Computed values

At the GGA-PBEsol level, In2BP3 [I-4m2] (-3.6% biaxial strain in the (001) plane) (remark: without LO-TO splitting) shows a highest zone-center phonon frequency of 628 cm⁻¹.